Simulation summary

Q: What does r²SCAN give for a (011)-oriented surface of La2PdPt (Amm2) (La-terminated, with Pt beneath)?
A: The workfunction is 2.2 eV.

Task: estimate the r²SCAN result for a (011)-oriented surface of Y4PtS2 (Cmcm) (terminated by Y (out of YS), with S (out of YS) and Y beneath).
Answer: workfunction 2.7 eV

Q: What does r²SCAN+rVV10 give for a (01-12)-oriented surface of HgSnSe (P3m1) (Hg-terminated, with Se beneath)?
A: The workfunction is 4.4 eV.

Q: What does r²SCAN give for a (0001)-oriented surface of Zr4SiC3 (P63/mmc) (Si-terminated, with Zr beneath)?
A: The workfunction is 5.0 eV.

Task: estimate the r²SCAN result for the (001) surface of Nb4FeP (P4/mcc) (ending in half a plane of FeP over 4 Nb).
Answer: workfunction 4.2 eV

Q: What does r²SCAN give for a (112)-oriented surface of α-ThSi2-type LaSi2 (I41/amd) (Si-terminated, with La beneath)?
A: The workfunction is 3.7 eV.

Q: What does r²SCAN give for the (100) surface of CaNi5Ge3 (P4/mbm) (ending in 2 Ni over Ni2Ge4)?
A: The workfunction is 5.0 eV.

Task: estimate the r²SCAN result for a (100)-oriented surface of HfAu (P4/nmm) (HfAu-terminated, with HfAu beneath).
Answer: workfunction 3.6 eV

Task: estimate the r²SCAN result for the (010) surface of Mn4Al11 (P-1) (ending in half a plane of Al over Al and Mn).
Answer: workfunction 4.3 eV

Q: What does r²SCAN give for a (001)-oriented surface of Hf3Ge2 (P4/mbm) (HfGe2-terminated, with 2 Hf beneath)?
A: The workfunction is 4.4 eV.

Task: estimate the r²SCAN result for a (101)-oriented surface of LaPd2As2 (I4/mmm) (Pd-terminated, with As beneath).
Answer: workfunction 4.8 eV

Task: estimate the r²SCAN result for a (10-10)-oriented surface of LiYCu2P2 (P-3m1) (terminated by a half-occupied layer of LiY, with CuP beneath).
Answer: workfunction 2.0 eV

Q: What does r²SCAN give for the (211) surface of La2C3 (I-43d) (ending in La over C and C)?
A: The workfunction is 2.2 eV.

Task: estimate the r²SCAN result for a (001)-oriented surface of Ti2GeSi (Amm2) (Ti-terminated, with Si beneath).
Answer: workfunction 3.6 eV

Q: What does r²SCAN give for the (02-21) surface of MnIn4SnS8 (R3m) (ending in 2 S (out of 3 S) over S)?
A: The workfunction is 5.1 eV.

Q: What does r²SCAN give for a (111)-oriented surface of B2 LuCd (Lu-terminated, with Cd beneath)?
A: The workfunction is 2.7 eV.